At the ωB97M-V without VV10//ωB97X-D3(BJ) level, gaseous WCp2 (name: bis(cyclopentadienyl)tungsten) (remark: not checked against measurements) shows a mean static electronic polarizability ⟨α⟩ of 20.8 Å3. At the ωB97X-D3(BJ) level, the reactant complex for gas-phase oxidative addition of HCl to W(CO)5 to give WHCl(CO)5 (singlet) shows a molar entropy at 298 K and 1 bar referenced to the isolated reactants of -112.5 J/(mol K) and a Hirshfeld charge of the first reactant fragment of -0.23 e. At the rev-vdW-DF2 level, an ordered monolayer of the sulfonic acid C12H26O3S (R-SO3H → RSO3* + H*, R = dodecyl, H* on a surface anion) on adsorbate-free monoclinic HfO2(-111) surface (2.29 molecules per nm², 1 per cell) (remark: this kind of calculation missed its lab check) shows a film thickness from the topmost atom of the uncoated substrate to the topmost atom of the monolayer, ignoring hydrogen of 8.0 Å. At the a mean-field microkinetic model on rev-vdW-DF2 (worse than guessing on published processes) level, thermal ALD of Ir on Ir(111) from Ir(acac)3, then O2, then NH3 (doses: 10 Pa for 2 s then 100 Pa for 10 s then 100 Pa for 10 s, with 5 s purges, acac: acetylacetonate) (remark: this model missed its lab check; the model has no sink for the precursor's carbon, so any that stays limits growth; no growth of Ir, with solid IrO2 favoured; that may be false, as this functional puts deposition too far uphill) shows a net number of Ir atoms deposited per unit area per cycle at 100 °C of 0.00 atoms/nm². According to r²SCAN, the recoil ejection of Cl from the surface of Cl/W(110) at a coverage of 10.6 atoms/nm² (kick along the outward normal to the Cl atom, which has 1 Cl-W bond to the surface and is outermost, 0.85 nm² cell at 0 K) has an initial length of the Cl–W bond to the surface of 2.38 Å, a pre-kick Bader charge of the kicked Cl of -0.56 e and a mean Bader charge on the bonded W neighbors before the kick of 0.35 e. At the r²SCAN level, an O atom (bonded to 1 In, 1 Ga and 1 Zn; 3.33 Å from the defect) at an O vacancy (charge 0; the missing O was bonded to 2 In, 1 Ga and 1 Zn; nearest metals Zn at 1.8 Å, In at 1.8 Å, Ga at 2.3 Å, In at 2.6 Å and Zn at 3.3 Å) in a-InGaZnO (In:Ga:Zn = 1:3:6) (remark: not checked against measurements; a learned potential made the glass; it may ionize in a larger cell; with the core hole its sign may differ) shows a ΔEB(O 1s, initial state) with respect to the pristine-film O average of -0.71 eV and an initial-state chemical shift of the O 1s XPS binding energy from the same atom's defect-free value of -0.02 eV. At the GGA-PBEsol level, Lu-doped polar orthorhombic ZrO2 (Pca2₁) with Lu on 6.25% of cation sites and charge-compensating vacancies on 1.56% of O sites ((001) film at +2% biaxial strain, one quasi-random Zr30Lu2O63 cell) (remark: not checked against measurements) shows an a-axis lattice parameter of 5.366 Å, a b of 5.162 Å and a c-axis lattice parameter of 5.032 Å. At the HSE level, O vacancy near the amorphous Al2O3/amorphous In3GaZn2O8 interface (1.3 Å into the amorphous In3GaZn2O8 from interface 1, total charge 0, reaction: the O vacancy + H2 → 2 H on its cations) (remark: one path at one site in one model; an end point may not be fully relaxed; not checked against measurements) shows a forward barrier height of 0.62 eV, a reverse activation energy of 1.42 eV and a reaction energy ΔEr (EFS − EIS) of -0.80 eV. At the GGA-PBEsol level, the band of the rock of CH2 bonded to C and Si (mixed with the rock of CH3 bonded to C; rock of CH2 bonded to two C; one mode per cell) at the reacting site after the step O-H* + Si(nPr)Cl3 → O-Si(nPr)Cl2* + HCl on α-cristobalite SiO2(101) with 4.9 single silanols per nm² (1.6 nm² cell) (remark: not checked against measurements; the product may have lower forms; rough, from few k-points) shows an integrated IR absorption intensity per cell, summed over both in-plane polarisations of 15 km/mol. At the CCSD(T)//ωB97X-D3(BJ) level, the gas-phase ion-pair formation e⁻ + MoCl2I → MoClI⁺ + Cl⁻ + e⁻ (remark: not checked against measurements) shows a thermodynamic energy threshold E_thr at 0 K of 8.69 eV. According to transition-state theory on r²SCAN+rVV10, the reaction HfCp2Me2 → C12H15Hf* + H* (by C-H scission; HfCp2Me2 = bis(cyclopentadienyl)dimethylhafnium) at a full inhibitor layer of pyridine (bound by pyridine → pyridine*; 2.5 per nm²), less one molecule per cell, on clean (0001) facet of Ru (1.57 nm² cell, gas at 10 Pa) (remark: not checked against measurements; with estimated vibrations) has an activation energy for reaction out of the adsorbed state from the Arrhenius equation at 250 °C of 0.44 eV, a log10 of the attempt frequency for reaction from the adsorbed state in s⁻¹ at 250 °C of 13.1, a base-10 logarithm of the unimolecular rate constant from the adsorbed state in s⁻¹ at 250 °C of 8.9, a log10 of the reverse rate constant in s⁻¹ at 250 °C of 2.9 and a log10 γ (γ = reaction probability per collision) at 250 °C of 0.0. According to scalar-relativistic r²SCAN, an isolated pair of neutral He and Sb atoms (lowest electronic state found, the interaction energy over the bare nuclei's repulsion) (remark: not checked against measurements) has a screening function at r = 0.35 Å of 0.147, a screening function at r = 0.4 Å of 0.119, a screening function at r = 0.45 Å of 0.0981, a screening function at r = 0.5 Å of 0.0821, a screening function at r = 0.6 Å of 0.0595 and a screening function at r = 0.7 Å of 0.0437.